{"formula": "Cd2HgZnTe4", "sg": "P3m1", "xc": "PET-OMAD-S (machine-learned potential)", "bulk modulus B [GPa]": 42}
{"formula": "ScNi₄Sb", "sg": "F4̄3m", "xc": "r2SCAN", "remark": "doubtful: the average over energy may be far from the value at the Fermi level itself, and can even change the other way", "density of states N(E) averaged over approximately EF ± 0.2 eV [states/eV per atom]": 0.945}
{"formula": "CuSnBi", "sg": "P63mc", "case": "at 2 GPa", "xc": "HSE06", "remark": "doubtful: it relaxed to a cell whose proportions differ from the given one's by over 8%", "min. optical phonon freq. at Γ (imag. as negative) [1/cm]": 38.84}
{"formula": "MoCu₃", "sg": "Fm3̄m", "xc": "r2SCAN", "min. optical phonon freq. at Γ (imag. as negative) [1/cm]": 175.3}
{"formula": "Mg2ZnIn", "sg": "Cmmm", "xc": "HSE06", "avg. Fermi velocity vF [10⁵ m/s]": 13.07}
{"formula": "KBC", "sg": "P6₃/mmc", "xc": "PET-MAD-S 1.6 (machine-learned potential)", "bulk modulus B [GPa]": 124}
{"formula": "VRh3", "sg": "Pm-3m", "xc": "LDA", "density of states N(E) averaged over approximately EF ± 0.2 eV [states/eV per atom]": 0.580, "avg. Fermi velocity vF [10⁵ m/s]": 4.990}
{"formula": "W2Ru2CN", "sg": "Pm", "xc": "r2SCAN", "ΔEf [eV atom⁻¹]": 0.12}
{"formula": "Cs2NaIrCl6", "sg": "Fm-3m", "case": "-0.8% uniaxial strain along [110]", "xc": "rev-vdW-DF2", "cell volume per atom [Å^3/atom]": 27.3}
{"formula": "HgGa4Sb4Te", "sg": "R3m", "case": "-2% uniaxial strain along [11-20]", "xc": "r2SCAN", "remark": "doubtful: differences from other cells or methods may come from unequal k-meshes, smearings or other settings", "min. optical phonon freq. at Γ (imag. as negative) [1/cm]": 20.20}
{"formula": "BaAgSeF", "sg": "P4/nmm", "xc": "PBEsol", "calculated Eg (direct) [eV]": 1.259}
{"formula": "ordered Pt₂Ge₀.₅Si₀.₅", "sg": "P4/mmm", "xc": "LDA", "calculated band gap Eg [eV]": 0.00}
{"formula": "MgLaCu₂Al", "sg": "I4̄m2", "xc": "vdW-DF3-opt2", "cell volume per atom [Å^3/atom]": 19.5}
{"formula": "MgCu₂SiS₂Se₂", "sg": "Fmm2", "xc": "SevenNet-0 (machine-learned potential)", "shear modulus (VRH average) [GPa]": 20.11, "VRH Young's modulus [GPa]": 54.65, "VRH Poisson's ratio": 0.359, "longitudinal wave speed cL in a polycrystal [km s⁻¹]": 4.758, "polycrystalline shear wave velocity [km s⁻¹]": 2.232, "elastic Debye temperature θD [K]": 272.6}
{"formula": "Al₇P₄Sb₃", "sg": "R3m", "xc": "rev-vdW-DF2", "remark": "doubtful: the gap is so narrow that the bands may be inverted", "hole effective mass (harmonic mean over directions) [m₀]": 0.324}
{"formula": "Ba₃Lu₄O₉", "sg": "R3", "case": "-0.75% [11̄00] uniaxial strain", "xc": "r2SCAN", "remark": "without LO-TO splitting", "maximum zone-center phonon frequency (no LO-TO splitting) [1/cm]": 687}